DFT results

Compound; Symmetry; System; Theory; Remark; Result; lab value
cubic NbTi; Pm-3m; -; DFT-PBEsol; -; "near-Fermi-level density of states (DOS, window half-width ≈ 0.4 eV) 1.746 states/eV per atom; E − E(Cmmm ordering) 40.85 meV/atom"; -
HfZrTi2O8; Cmm2; -; DFT-PBE; -; hole effective mass (harmonic mean over directions) 2.567 m_e; -
cubic AsMo6Si; Pm-3; -; revPBE; -; near-Fermi-level density of states (DOS, window half-width ≈ 0.2 eV) 0.511 states/eV per atom; -
tetragonal Al3PSb2; I4/mmm; -; r²SCAN+rVV10; -; calculated energy band gap 0.00 eV; -
monoclinic C2HgSe2; Pc; -; DFT-PBEsol; doubtful; average electron effective mass 0.71 m_e; -
tetragonal ordered CaZr0.5Ti0.5O3; P4mm; -; DFT-PBEsol; -; low-frequency dielectric constant 25.9; -
orthorhombic GeSiV; F222; (010) plane strained biaxially by +2.4%; DFT (LDA); -; "near-Fermi-level density of states (DOS, window half-width ≈ 0.2 eV) 0.678 states/eV per atom; elastic strain energy 19.49 meV/atom; average in-plane normal stress (+ tensile, − compressive) 9.323 GPa"; -
CsCl-type RuSi; Pm-3m; +2% biaxial strain in the (001) plane, other dimensions held; DFT-PBE; -; near-Fermi-level density of states (DOS, window half-width ≈ 0.2 eV) 0.133 states/eV per atom; -
hexagonal Se2Si; P6_222; -; HSEsol; -; calculated energy band gap 1.86 eV; Se2Si (phase not stated): band gap = 2.4 eV
hexagonal ordered W0.5Mo0.5SSe; P-6m2; under uniaxial strain of +1% in the [1-100] direction; PBE+D3(BJ); -; ⟨ε_⊥⟩ -0.170 %; -
MnCoPd2; Pmmm; +1% uniaxial strain along [001]; AM05; -; magnetic moment per atom 1.55 Bohr magnetons per atom; -
trigonal MoS2Se2Ti; P3m1; under uniaxial strain of +1.5% in the [11-20] direction; GFN1-xTB (tight binding); doubtful: it relaxed to a cell whose proportions differ from the given one's by over 8%; calculated energy band gap 0.00 eV; -